DFT results

We ran r2SCAN+rVV10 on an S atom (in F3S; bonded to 3 F, and to Ni of the surface) of reacted SF6 (split into F3S (on Ni) and 3 × F (on Si)) on bare NiSi(010), in the setting Pnma, whose b is the shortest axis (coverage 0.89 per nm²) (remark: the thin slab distorts; the surface is metastable, as it has a lower form; other products may be lower) and found that its shortest bond length S-F is 1.57 Å, its longest bond length S-F is 1.59 Å, its bond length S-Ni (to the surface) is 1.94 Å and its height above the adsorbate-free surface's top heavy atom is 2.2 Å.

When an S atom (in F3S; bonded to 3 F, and to Ru of the surface) of reacted SF6 (split into F3S (on Ru) and 3 × F (on Ru)) on clean Ru(0001) surface (surface concentration Γ = 0.99 nm⁻²) is calculated with r2SCAN+rVV10 (remark: other products may be lower), the shortest bond length S-F is 1.58 Å, the longest bond length S-F is 1.59 Å, the bond length S-Ru (to the surface) is 2.01 Å and the height above the adsorbate-free surface's top heavy atom is 2.2 Å.

When an S atom (in F2S; bonded to 2 F, and to O and Ir of the surface) of reacted SF4 (split into F2OS (with O from the slab, on Ir) and 2 × F (on Ir)) on (111) surface of iridium with 25% of its fcc hollows occupied by oxygen in a 2×2 superstructure (surface concentration Γ = 0.98 nm⁻²) is calculated with r2SCAN+rVV10 (remark: other products may be lower), the shortest bond length S-F is 1.55 Å, the longest bond length S-F is 1.58 Å, the bond length S-O (to the surface) is 1.43 Å, the bond length S-Ir (to the surface) is 2.19 Å and the height above the adsorbate-free surface's top heavy atom is 1.1 Å.